Simulation summary

hybrid DFT (HSE06) run on diamond-cubic Ge in Fd-3m, Au on Ge's site, charge -1 (remark: rough, as its electronic state depends on the k-points) finished: interatomic separation r(Au-Ge) for the 4 Ge atoms closest to Au = 2.45 angstrom